First-principles data

At the Boltzmann equation in r²SCAN+rVV10 level, chalcopyrite BeGeN<sub>2</sub> (temperature: 300) shows a direction-averaged lattice thermal conductivity κ<sub>L</sub> at 300 K from dispersion-corrected r2SCAN of 82.2 W/m-K, a lowest principal lattice thermal conductivity at 300 K from the phonon Boltzmann equation with r2SCAN force constants of 77.25 W/m-K, a κ<sub>ph</sub> anisotropy ratio (max/min, 300 K, r2SCAN-BTE) of 1.19, an average phonon linewidth-to-frequency ratio at 300 K from the Boltzmann transport equation with r2SCAN of 0.20 % and a wave-like tunneling fraction of the lattice thermal conductivity at 300 K from the Boltzmann transport equation with r2SCAN of 0.00 %.
At the r²SCANh level, orthorhombic HgAlSbTe (space group No. 25) shows a magnetic moment per atom of 0.00 μB per atom.
At the hybrid DFT (HSE06) level, rhombohedral AcZnAsO (space group No. 166) shows an E<sub>form</sub> of -1.95 eV per atom.
According to DFT (r2SCAN), the (010) surface of YMgAlB6 (space group Pmma) has an E<sub>surf</sub> of 1.97 J/m2.
According to r²SCAN+U, rhombohedral Ac<sub>3</sub>BiFe<sub>4</sub>O<sub>12</sub> (space group No. 146) has a cell volume per atom of 12.6 Å3/atom.
At the DFT (PBEsol) level, half-Heusler MgAuSn shows an E<sub>form</sub> of -0.47 eV per atom.
According to Meep, on r²SCAN with the gap of HSE06, orthorhombic LiBa<sub>2</sub>SrGaP<sub>2</sub>H<sub>2</sub>S (space group No. 25) (gap: HSE06, wavelength: 248, period: 100, width: 30, height: 150) has a wire-grid polarizer extinction ratio at 248 nm of 44.1 dB and a pass-axis transmittance of the wire grid at 248 nm of 42 %.
At the DFT (r2SCAN) level, orthorhombic HfSnO<sub>4</sub> (space group No. 47) shows a lattice thermal conductivity κ<sub>a</sub> at 300 K from r2SCAN BTE calculations of 22.97 W/m-K, a lattice thermal cond. κ<sub>latt</sub> ∥ b (T = 300 K, r2SCAN, Boltzmann eq.) of 20.46 W/m-K, a κ<sub>L</sub>,c(300 K) from DFT (r2SCAN) + phonon BTE of 37.16 W/m-K, a phonon mean free path at 50% cumulative lattice thermal conductivity at 300 K (BTE, r2SCAN) of 52.8 nm, a direction-averaged phonon thermal conductivity of the isotopically pure crystal at 300 K from the Boltzmann transport equation with r2SCAN of 27.43 W/m-K and a 4-phonon to total scattering rate ratio for heat-carrying modes (phonon BTE, r2SCAN, 300 K) of 4.5 %.
According to DFT (r2SCAN), rhombohedral CaSn<sub>2</sub>N<sub>2</sub> (space group No. 166) has a density of 5.35 g/cm³, a decomposition energy ΔE<sub>d</sub> (compound minus competing phases) of 88 meV per atom and an atomisation energy per atom of 4.03 eV per atom.
According to r²SCAN+rVV10, monoclinic NaAgGaAlO<sub>4</sub> (space group No. 4) has a m*<sub>DOS</sub>,e of 0.39 m_0, a valence-band DOS effective mass of 5.15 m_0, a smallest splitting between the lowest and next conduction bands near the conduction band minimum of 3.81 eV, a minimum directional electron effective mass of 0.36 m_0, a heaviest principal electron mass of 0.42 m_0 and a splitting between the spin-up and spin-down conduction band minima of 0.00 eV.
According to DFT (r2SCAN), monoclinic MnFeSi<sub>2</sub> (20-1) (space group No. 4) has an E<sub>surf</sub> of 1.87 J/m2.
According to r²SCAN+rVV10, orthorhombic disilicon dinitride oxide (space group No. 36) has a density of 2.83 g/cm³, a decomposition energy ΔE<sub>d</sub> (compound minus competing phases) of -17 meV per atom and an atomisation energy per atom of 6.29 eV per atom. In experiments on Si2ON2 (Cmc21), the density is 2.81 g/cm³ (orthorhombic, theoretical (full) density).
At the r²SCAN+U level, monoclinic Gd<sub>2</sub>CuMnO<sub>6</sub> (space group No. 14) shows a B<sub>0</sub> of 164 GPa.
According to r²SCAN, with independent particles, rhombohedral TiWC<sub>2</sub> (space group No. 166) has an Im(ñ) of the film at 365 nm of 3.22 and an optical constant n of the film at a wavelength of 365 nm of 3.51.
At the r²SCAN, of the electrons alone, at long wavelengths level, orthorhombic BAsO<sub>3</sub> (space group No. 33) shows a birefringence of 0.112 and a refraction index of 1.584.
According to DFT (r2SCAN), triclinic Be<sub>4</sub>NbVN<sub>6</sub> (space group No. 1) has a cell volume per atom of 9.0 Å3/atom.